An In atom (with a share of the trapped electrons; neighbours O at 2.21, 2.22, 2.22 and 2.25 Å; H at 1.97 Å; nearest metal In at 2.87 Å; 1.97 Å from the defect) at an O vacancy holding one H (charge -1; as H on metal; the missing O was bonded to 2 In and 1 Zn; nearest metals In at 2.0 Å, In at 2.1 Å, Zn at 2.4 Å, Ga at 2.8 Å and Ga at 2.9 Å) in InGaZnO4 with an amorphous structure was studied in DFT-r2SCAN (remark: a learned potential made the glass; metals trap two of the electrons, and in HSE06 such forms are almost never as stable as charge +1), where its increase in s-electron count within the atomic sphere relative to the same atom without the defect equals 0.05.